Calculated properties

ordered Cd0.8Mg0.2Se (I-4m2, tetragonal)
functional: DFT (LDA)
atomic volume: 27 Å³/atom